First-principles data

r2SCAN+rVV10 gives monoclinic BaMnSe3 in C2/c, no. 15 a shear modulus of elasticity of 9.9 GPa, a Young's modulus of elasticity of 27.7 GPa, a Poisson coefficient of 0.40, a ρ of 5.67 g/cm³, an incompressibility K of 43.4 GPa and a universal anisotropy of 32. r2SCAN predicts that tetragonal HfPdCuSi2 in I-4m2, no. 119 has a shear modulus of elasticity of 71.8 GPa, a Young's modulus of elasticity of 189 GPa, a Poisson coefficient of 0.32, a ρ of 9.08 g/cm³, an incompressibility K of 170 GPa and a universal anisotropy of 0.39. r2SCAN gives cubic SrLaZnGa in F-43m, no. 216 a shear modulus of elasticity of 26.4 GPa, a Young's modulus of elasticity of 65.7 GPa, a Poisson coefficient of 0.24, a ρ of 5.40 g/cm³, an incompressibility K of 42.6 GPa and a universal anisotropy of 0.17. r2SCAN gives tetragonal Sc3MgGa2 in P4/mmm, no. 123 a shear modulus of elasticity of 38.7 GPa, a Young's modulus of elasticity of 98.1 GPa, a Poisson coefficient of 0.27, a ρ of 4.14 g/cm³, an incompressibility K of 70.1 GPa and a universal anisotropy of 3.6. r2SCAN gives cubic NbIr7 in Fm-3m, no. 225 a shear modulus of elasticity of 225 GPa, a Young's modulus of elasticity of 557 GPa, a Poisson coefficient of 0.24, a ρ of 20.6 g/cm³, an incompressibility K of 354 GPa and a universal anisotropy of 0.26. r2SCAN predicts that tetragonal SrCa2YRh in P4/mmm, no. 123 has a shear modulus of elasticity of 18.0 GPa, a Young's modulus of elasticity of 45.8 GPa, a Poisson coefficient of 0.28, a ρ of 3.40 g/cm³, an incompressibility K of 33.4 GPa and a universal anisotropy of 0.43. r2SCAN predicts that orthorhombic MgSi in Pnma, no. 62 has a shear modulus of elasticity of 35.2 GPa, a Young's modulus of elasticity of 89.7 GPa, a Poisson coefficient of 0.27, a ρ of 2.31 g/cm³, an incompressibility K of 65.7 GPa and a universal anisotropy of 0.30. r2SCAN+rVV10 predicts that monoclinic SrCuAlTe3 in P21/m, no. 11 has a shear modulus of elasticity of 25.4 GPa, a Young's modulus of elasticity of 64.0 GPa, a Poisson coefficient of 0.26, a ρ of 5.67 g/cm³, an incompressibility K of 43.1 GPa and a universal anisotropy of 0.49. r2SCAN+rVV10 predicts that rhombohedral CdGa4Sb4Se in R3m, no. 160 has a shear modulus of elasticity of 30.1 GPa, a Young's modulus of elasticity of 76.5 GPa, a Poisson coefficient of 0.27, a ρ of 5.59 g/cm³, an incompressibility K of 55.1 GPa and a universal anisotropy of 0.57. r2SCAN predicts that orthorhombic Sc2Cu2Si3 in Cmcm, no. 63 has a shear modulus of elasticity of 84.5 GPa, a Young's modulus of elasticity of 207 GPa, a Poisson coefficient of 0.22, a ρ of 4.66 g/cm³, an incompressibility K of 125 GPa and a universal anisotropy of 0.09. r2SCAN predicts that BaNb2As2 in I4/mmm has a shear modulus of elasticity of 38.6 GPa, a Young's modulus of elasticity of 99.8 GPa, a Poisson coefficient of 0.29, a ρ of 6.64 g/cm³, an incompressibility K of 79.0 GPa and a universal anisotropy of 1.1. r2SCAN gives Ca2AgZnN in P21/m a shear modulus of elasticity of 19.8 GPa, a Young's modulus of elasticity of 52.8 GPa, a Poisson coefficient of 0.33, a ρ of 4.50 g/cm³, an incompressibility K of 51.4 GPa and a universal anisotropy of 2.5.